Compound & Symmetry & Method & Remark & Volumetric mass density [g/cm3] & lab value \\
\hline
K$_{2}$AgTaS$_{4}$ & Fddd & r2SCAN+rVV10 & - & 3.81 & - \\
Ca2Au3ZnGe4 & P-4m2 & r2SCAN & - & 8.51 & - \\
C$_{24}$H$_{18}$Cu$_{2}$I$_{2}$N$_{4}$O$_{3}$ & C2 & r2SCAN+rVV10 & - & 2.38 & - \\
Ga7Sn6 & R-3m & r2SCAN & elastically unstable & 6.74 & - \\
Sr14Nb6O29 & P1 & r2SCAN & - & 4.86 & - \\
Ba2Pt4GeAs3 & P-4m2 & r2SCAN & - & 10.7 & - \\
PtInTeO$_{6}$ & P4$_{2}$nm & r2SCAN & - & 8.05 & - \\
ScNbSi & I4/mmm & r2SCAN & elastically unstable & 4.97 & - \\
ordered Hf$_{0.5}$Ti$_{0.5}$F$_{3}$ & R$\bar{3}$m & r2SCAN+U & - & 4.03 & - \\
Yb4As3 & I-43d & r2SCAN+rVV10 & - & 9.26 & density 8.977 g/cm³ (anti-Th3P4 type, powder, X-ray density, Guinier X-ray diffraction) \\
Ti$_{2}$CrNiIr$_{2}$Al$_{2}$ & P$\bar{4}$m2 & r2SCAN & - & 9.75 & - \\
Sr$_{13}$Si$_{14}$O & C2/m & r2SCAN & - & 3.50 & - \\
SrCaSi$_{3}$ & Cmcm & r2SCAN & - & 3.05 & - \\
C$_{10}$H$_{14}$Cu$_{2}$N$_{4}$O$_{8}$ & P$\bar{1}$ & r2SCAN+rVV10 & - & 2.18 & - \\
Ni$_{9}$Pt$_{2}$Sb & P4/mmm & r2SCAN & - & 11.9 & - \\
TiOS & P2$_{1}$/m & r2SCAN+rVV10 & elastically unstable & 3.23 & - \\
PbCu$_{2}$(SeO$_{3}$)$_{2}$Br$_{2}$ & Cmcm & r2SCAN & - & 5.35 & - \\
C$_{4}$H$_{4}$ClN$_{3}$ & P2$_{1}$/c & r2SCAN+rVV10 & - & 1.61 & - \\
GdPb3 & Pm-3m & r2SCAN & - & 11.2 & - \\
Ca2MnRuO6 & P21/c & r2SCAN+U & - & 4.96 & - \\
HoFeSi & P4/nmm & r2SCAN & - & 7.65 & - \\
In$_{24}$Sn$_{5}$ & I$\bar{4}$3m & r2SCAN & - & 7.12 & - \\
Sm$_{5}$Ge$_{3}$C & P6$_{3}$/mcm & r2SCAN & - & 7.47 & - \\
Ba$_{2}$YPd$_{4}$Sn$_{3}$ & P$\bar{4}$m2 & r2SCAN & - & 7.56 & - \\
Ba$_{6}$Co$_{7}$F$_{26}$ & Cm & r2SCAN+U & - & 5.19 & - \\
NiPd$_{2}$Ag & P4/mmm & r2SCAN & - & 10.9 & - \\
SrPdAuSn2 & P4/nmm & r2SCAN & - & 8.66 & - \\
La2Ni4RhSb3 & P-4m2 & r2SCAN & - & 8.47 & - \\
Ba(NH3)2(BH4)2 & Pnc2 & r2SCAN+rVV10 & - & 1.84 & - \\
Cu$_{3}$V$_{2}$O$_{9}$(O$_{2}$) & C2/m & r2SCAN & - & 3.56 & - \\
AgAlF$_{5}$ & Immm & r2SCAN & - & 4.24 & - \\
MgMoF$_{6}$ & P$\bar{3}$1c & r2SCAN+U & - & 3.83 & - \\